DFT results

Task: estimate the a mean-field microkinetic model on rev-vdW-DF2 (worse than guessing on published processes) result for thermal ALD of rhodium films on Rh(211) from Rh(CH$_{2}$CHCH$_{2}$)(CO)$_{2}$, with NH$_{3}$ as the second reactant (doses: 10 Pa for 2 s then 100 Pa for 10 s, with 5 s purges) (remark: this model missed its lab check; every site acts as a step edge in the model; the precursor already loosens a ligand as it lands; the model has no sink for the precursor's carbon, so any that stays limits growth; self-limited growth, with solid C favoured).
Answer: net Rh deposition per ALD cycle at 100 °C 0.21 atoms/nm², net Rh deposition per ALD cycle at 200 °C 0.22 atoms/nm² and net Rh deposition per ALD cycle at 300 °C 4.4 atoms/nm²